First-principles data

Ba2SbTaO6 (space group Fm-3m), at 2.5 GPa by GGA-PBE -> theoretical band gap E$_g$ 1.70 eV
tetragonal Ti$_2$ZrC$_3$ (space group I4/mmm) by SCAN -> theoretical band gap E$_g$ 0.00 eV
hexagonal LuIr$_3$B$_2$ (space group P6/mmm) by GGA-PBEsol -> theoretical band gap E$_g$ 0.00 eV
monoclinic NaLaZrTiO$_6$ (space group P2/m) by HSE -> theoretical band gap E$_g$ 3.43 eV
cubic CsTlF$_3$ (space group Fm-3m) by HSE06@PBE -> theoretical band gap E$_g$ 3.33 eV
monoclinic In$_8$P$_5$As$_3$ (space group Pm) by GGA-PBE (remark: doubtful: the gap is so narrow that the bands may be crossed or inverted) -> theoretical band gap E$_g$ 0.07 eV
orthorhombic LaTiNO$_2$ (space group Pmma) by MS2 -> theoretical band gap E$_g$ 1.05 eV
B2 CaCd (space group Pm-3m) by RPBE -> theoretical band gap E$_g$ 0.00 eV